Relaxed structures from a DFT study of the reaction H2(g) → H* + H* (dissociative adsorption) at two atoms of one trimer (bare As and bare As) on clean InAs(111)B-2×2

They can include metastable forms and reference structures, such as a clean host or a free molecule. Learned potentials proposed many of the starting structures, and made any amorphous part.

A slab (As48H20In36), relaxed in r2SCAN+rVV10 with the first 45 atoms held:
104
Lattice="14.8993 0 0 7.4496 12.9031 0 0 0 30" pbc="T T F"
H 3.526 0.086 6
H 5.761 1.204 6
H 13.061 3.011 6
H 10.976 4.388 6
H 13.211 5.505 6
H 5.611 7.312 6
H 18.425 8.689 6
H 5.761 9.806 6
H 13.061 11.613 6
As 4.966 0 6.51
As 12.416 4.301 6.51
As 4.966 8.602 6.51
H 12.416 0 7.4
H 1.242 2.151 7.4
H 8.691 2.151 7.4
H 4.966 4.301 7.4
H 8.691 6.452 7.4
H 16.141 6.452 7.4
H 12.416 8.602 7.4
H 8.691 10.753 7.4
H 16.141 10.753 7.4
In 4.966 0 9.15
In 12.416 0 9.15
In 1.242 2.151 9.15
In 8.691 2.151 9.15
In 4.966 4.301 9.15
In 12.416 4.301 9.15
In 8.691 6.452 9.15
In 16.141 6.452 9.15
In 4.966 8.602 9.15
In 12.416 8.602 9.15
In 8.691 10.753 9.15
In 16.141 10.753 9.15
As 0 0 10.028
As 7.45 0 10.028
As 3.725 2.151 10.028
As 11.175 2.151 10.028
As 7.45 4.301 10.028
As 14.899 4.301 10.028
As 3.725 6.452 10.028
As 11.175 6.452 10.028
As 7.45 8.602 10.028
As 14.899 8.602 10.028
As 11.175 10.753 10.028
As 18.624 10.753 10.028
In 14.809 0 12.628
In 7.36 4.301 12.628
In 14.809 8.602 12.628
In 7.429 0 12.706
In 11.24 2.1 12.658
In 3.79 2.201 12.658
In 14.879 4.3 12.706
In 3.79 6.402 12.658
In 11.241 6.502 12.658
In 7.43 8.601 12.705
In 11.24 10.704 12.658
In 18.69 10.802 12.658
As 2.477 0 13.181
As 9.928 4.301 13.177
As 17.376 8.602 13.18
As 2.488 4.301 13.605
As 9.939 8.602 13.603
As 17.388 12.902 13.603
As 13.671 2.145 13.667
As 6.221 2.155 13.665
As 6.222 6.447 13.666
As 13.672 6.455 13.668
As 13.672 10.747 13.667
As 6.223 10.755 13.666
In 2.481 -0.001 15.715
In 9.932 4.301 15.711
In 17.38 8.603 15.714
In 13.549 1.966 16.346
In 6.099 2.336 16.342
In 2.693 4.301 16.299
In 6.098 6.266 16.344
In 13.551 6.635 16.346
In 10.145 8.599 16.298
In 13.548 10.565 16.345
In 21.001 10.937 16.344
In 17.595 12.901 16.297
As 4.836 -0.001 16.891
As 1.306 2.039 16.886
As 8.756 2.26 16.874
As 12.283 4.301 16.895
As 8.755 6.339 16.882
As 16.207 6.563 16.887
As 19.733 8.601 16.892
As 16.206 10.642 16.885
As 8.757 10.861 16.883
As 4.948 4.3 17.62
As 12.398 8.599 17.621
As 19.848 12.901 17.618
As 9.208 3.05 19.148
As 1.765 1.244 19.155
As 11.366 4.297 19.16
As 9.21 5.546 19.152
As 16.663 7.357 19.158
As 18.821 8.602 19.163
As 16.664 9.851 19.156
As 9.214 11.653 19.154
As 11.371 12.899 19.159
H 10.428 4.272 22.672
H 9.736 4.527 22.764

A slab (As48H20In36), relaxed in r2SCAN+rVV10 with the first 45 atoms held:
104
Lattice="14.8993 0 0 7.4496 12.9031 0 0 0 30" pbc="T T F"
H 3.526 0.086 6
H 5.761 1.204 6
H 13.061 3.011 6
H 10.976 4.388 6
H 13.211 5.505 6
H 5.611 7.312 6
H 18.425 8.689 6
H 5.761 9.806 6
H 13.061 11.613 6
As 4.966 0 6.51
As 12.416 4.301 6.51
As 4.966 8.602 6.51
H 12.416 0 7.4
H 1.242 2.151 7.4
H 8.691 2.151 7.4
H 4.966 4.301 7.4
H 8.691 6.452 7.4
H 16.141 6.452 7.4
H 12.416 8.602 7.4
H 8.691 10.753 7.4
H 16.141 10.753 7.4
In 4.966 0 9.15
In 12.416 0 9.15
In 1.242 2.151 9.15
In 8.691 2.151 9.15
In 4.966 4.301 9.15
In 12.416 4.301 9.15
In 8.691 6.452 9.15
In 16.141 6.452 9.15
In 4.966 8.602 9.15
In 12.416 8.602 9.15
In 8.691 10.753 9.15
In 16.141 10.753 9.15
As 0 0 10.028
As 7.45 0 10.028
As 3.725 2.151 10.028
As 11.175 2.151 10.028
As 7.45 4.301 10.028
As 14.899 4.301 10.028
As 3.725 6.452 10.028
As 11.175 6.452 10.028
As 7.45 8.602 10.028
As 14.899 8.602 10.028
As 11.175 10.753 10.028
As 18.624 10.753 10.028
In 14.81 0.001 12.627
In 7.361 4.301 12.628
In 14.81 8.602 12.627
In 7.431 0 12.706
In 11.241 2.102 12.658
In 3.791 2.201 12.658
In 14.881 4.301 12.706
In 3.792 6.403 12.658
In 11.242 6.502 12.658
In 7.431 8.602 12.706
In 11.241 10.704 12.658
In 18.69 10.803 12.658
As 2.478 0 13.18
As 9.928 4.301 13.18
As 17.377 8.602 13.178
As 9.939 0.001 13.605
As 2.49 4.302 13.606
As 9.94 8.602 13.604
As 13.673 2.146 13.667
As 6.223 2.155 13.665
As 6.223 6.447 13.666
As 13.673 6.456 13.668
As 13.673 10.747 13.666
As 6.223 10.757 13.664
In 2.484 0.001 15.714
In 9.934 4.302 15.715
In 17.383 8.603 15.712
In 10.146 0.003 16.299
In 13.552 1.966 16.344
In 6.103 2.334 16.343
In 2.697 4.303 16.301
In 6.104 6.267 16.344
In 13.555 6.636 16.347
In 10.146 8.601 16.298
In 13.553 10.565 16.344
In 21.002 10.939 16.342
As 1.31 2.041 16.886
As 8.759 2.263 16.886
As 12.287 4.301 16.892
As 8.759 6.34 16.888
As 16.211 6.565 16.889
As 19.737 8.604 16.888
As 16.209 10.643 16.882
As 8.758 10.863 16.881
As 12.286 12.901 16.89
As 12.401 0 17.618
As 4.953 4.3 17.618
As 12.401 8.601 17.619
As 1.767 1.247 19.156
As 9.217 3.053 19.158
As 11.373 4.301 19.161
As 9.215 5.546 19.159
As 16.675 7.359 19.159
As 18.829 8.613 19.159
As 16.668 9.854 19.154
As 9.212 11.655 19.152
As 11.372 12.899 19.159
H 6.226 4.329 21.662
H 6.771 3.958 22.002
